{"compound": "LiCaP", "space_group": "Pnma", "method": "LAK", "mass per unit volume [g/cm^3]": 2.27, "formation energy with respect to competing phases [meV atom⁻¹]": -67}
{"compound": "Co8H", "space_group": "Fm-3m", "method": "DFT (r2SCAN)", "mass per unit volume [g/cm^3]": 8.83, "atomization energy per atom [eV atom⁻¹]": 4.42, "density of states at the Fermi energy [per eV per atom]": 0.637}
{"compound": "MnNi6Ge4Si2", "space_group": "P6/mmm", "method": "DFT (PBE)", "mass per unit volume [g/cm^3]": 7.47, "formation energy with respect to competing phases [meV atom⁻¹]": 89, "atomization energy per atom [eV atom⁻¹]": 4.64, "density of states at the Fermi energy [per eV per atom]": 0.33}
{"compound": "LiScTl", "space_group": "P6_3/mmc", "method": "DFT (r2SCAN)", "mass per unit volume [g/cm^3]": 6.89, "atomization energy per atom [eV atom⁻¹]": 2.87, "density of states at the Fermi energy [per eV per atom]": 0.85}
{"compound": "RbInSe2", "space_group": "I4/mcm", "method": "DFT (PBE)", "mass per unit volume [g/cm^3]": 4.60, "formation energy with respect to competing phases [meV atom⁻¹]": 26, "atomization energy per atom [eV atom⁻¹]": 2.98}
{"compound": "MnRhAs", "space_group": "F-43m", "method": "DFT (PBE)", "mass per unit volume [g/cm^3]": 7.81, "formation energy with respect to competing phases [meV atom⁻¹]": 118, "atomization energy per atom [eV atom⁻¹]": 4.42, "density of states at the Fermi energy [per eV per atom]": 0.53}
{"compound": "Ti2NbC", "space_group": "P63/mmc", "method": "DFT (r2SCAN)", "mass per unit volume [g/cm^3]": 5.78, "formation energy with respect to competing phases [meV atom⁻¹]": 99, "density of states at the Fermi energy [per eV per atom]": 0.89}
{"compound": "Ta3CoTe", "space_group": "P4/nmm", "method": "r²SCAN+rVV10", "mass per unit volume [g/cm^3]": 12.93, "formation energy with respect to competing phases [meV atom⁻¹]": 202, "atomization energy per atom [eV atom⁻¹]": 6.57, "density of states at the Fermi energy [per eV per atom]": 0.65}
{"compound": "NbS", "space_group": "Pnma", "system": "non-spin-polarized", "method": "DFT (r2SCAN)", "mass per unit volume [g/cm^3]": 6.47, "atomization energy per atom [eV atom⁻¹]": 5.80, "density of states at the Fermi energy [per eV per atom]": 0.66}
{"compound": "Li7N2F", "space_group": "Cm", "method": "DFT (PBEsol)", "mass per unit volume [g/cm^3]": 1.74}
{"compound": "AlVO3", "space_group": "R-3", "method": "r²SCAN+U", "mass per unit volume [g/cm^3]": 4.48, "formation energy with respect to competing phases [meV atom⁻¹]": 19}
{"compound": "Sc2V2O7", "space_group": "Fd-3m", "method": "r²SCAN+U", "mass per unit volume [g/cm^3]": 4.43, "formation energy with respect to competing phases [meV atom⁻¹]": 56}
{"compound": "Zr3Pb", "space_group": "Pm-3m", "method": "DFT (PBE)", "mass per unit volume [g/cm^3]": 8.69, "formation energy with respect to competing phases [meV atom⁻¹]": 14, "atomization energy per atom [eV atom⁻¹]": 5.54, "density of states at the Fermi energy [per eV per atom]": 1.27}
{"compound": "RbZn4As3", "space_group": "P4/mmm", "method": "r²SCAN+rVV10", "mass per unit volume [g/cm^3]": 5.42, "atomization energy per atom [eV atom⁻¹]": 2.48}
{"compound": "Ag17Te2", "space_group": "P-3", "system": "no spin", "method": "r²SCAN+rVV10", "mass per unit volume [g/cm^3]": 9.36, "atomization energy per atom [eV atom⁻¹]": 3.09, "density of states at the Fermi energy [per eV per atom]": 0.228}
{"compound": "TeO3", "space_group": "R-3c", "method": "DFT (PBE)", "mass per unit volume [g/cm^3]": 5.98, "formation energy with respect to competing phases [meV atom⁻¹]": 25, "atomization energy per atom [eV atom⁻¹]": 3.70, "experiment": "density = 5.08 g/cm³ (288 to 298 K)"}
{"compound": "Li2AuTl", "space_group": "F-43m", "method": "DFT (PBE)", "mass per unit volume [g/cm^3]": 9.33, "formation energy with respect to competing phases [meV atom⁻¹]": 28, "atomization energy per atom [eV atom⁻¹]": 2.43, "density of states at the Fermi energy [per eV per atom]": 0.32}
{"compound": "antiperovskite La3AlN", "space_group": "Pm-3m", "method": "r²SCAN+rVV10", "mass per unit volume [g/cm^3]": 5.79, "formation energy with respect to competing phases [meV atom⁻¹]": -73, "atomization energy per atom [eV atom⁻¹]": 5.15, "density of states at the Fermi energy [per eV per atom]": 0.46}
{"compound": "UCo2P2", "space_group": "I4/mmm", "method": "DFT (r2SCAN)", "mass per unit volume [g/cm^3]": 9.89, "atomization energy per atom [eV atom⁻¹]": 5.20, "density of states at the Fermi energy [per eV per atom]": 0.445}
{"compound": "Bi2CdSe4", "space_group": "C2/m", "method": "r²SCAN+rVV10", "mass per unit volume [g/cm^3]": 7.31, "atomization energy per atom [eV atom⁻¹]": 2.98}
{"compound": "rutile MnO2", "method": "DFT (PBE)", "mass per unit volume [g/cm^3]": 5.13, "formation energy with respect to competing phases [meV atom⁻¹]": -111, "atomization energy per atom [eV atom⁻¹]": 5.06, "experiment": "density = 5.03 g/cm³ (β), cohesive energy = 4.4716 eV per atom (tetragonal, 0 K)"}
{"compound": "Ba2MgTeO6", "space_group": "Fm-3m", "method": "DFT (PBE)", "mass per unit volume [g/cm^3]": 6.26, "formation energy with respect to competing phases [meV atom⁻¹]": -56, "atomization energy per atom [eV atom⁻¹]": 4.89}
{"compound": "Ba3Co3O8", "space_group": "P-3m1", "method": "r²SCAN+U", "mass per unit volume [g/cm^3]": 5.71}
{"compound": "AgMgF5", "space_group": "P-1", "method": "DFT (r2SCAN)", "mass per unit volume [g/cm^3]": 4.04, "formation energy with respect to competing phases [meV atom⁻¹]": 21, "atomization energy per atom [eV atom⁻¹]": 3.57}